First-principles data

crystal, symmetry, system, functional, remark, enthalpy of formation [eV/atom], observed
IrTe2, C2/m, -, rSCAN, doubtful: it includes the strain energy of another functional's geometry, -0.35, -
Sc2AlInO6, R3, -, r²SCAN, doubtful: it includes the strain energy of another functional's geometry, -3.18, -
TiGeSi, F222, -, PET-MAD-S 1.6 (machine-learned potential), -, -0.44, -
Zr2HfGeO8, I-4, -, rSCAN, doubtful: it includes the strain energy of another functional's geometry, -3.36, -
CoNiCuAl3, Amm2, -, vdW-DF-cx, doubtful: it includes the strain energy of another functional's geometry, -0.47, -
TaNbPdS6, -, two-dimensional crystal, PBE, -, -0.87, -
Si2N2O, Cmc21, -, PBEsol, doubtful: it includes the strain energy of another functional's geometry, -1.77, "formation enthalpy -925 kJ/mol, or -1.917 eV/atom (sinoite, 298.15 K)"
WMoSe4, C2/m, -, PET-OMAD-S+D3(BJ) (machine-learned potential), -, -0.64, -